Q: What does HSE03 give for the (001) Ga$_2$V$_2$Nb surface [C2/m, no. 12] (thickness t = 9.7 Å)?
A: The net magnetization is 0.62 Bohr magnetons per atom.

Task: estimate the r2SCAN result for the (001) Fe$_2$NiSe$_4$ surface [C2/m, no. 12] (thickness t = 10.4 Å) (remark: doubtful).
Answer: net magnetization 0.92 Bohr magnetons per atom

Task: estimate the PBEsol result for the (010) surface of Co5Pt6Cu [Cmmm] (11.4 Å film).
Answer: net magnetization 0.99 Bohr magnetons per atom

Q: What does PBEsol+U give for GdCoSi3 [Fmm2]?
A: The net magnetization is 1.40 Bohr magnetons per atom.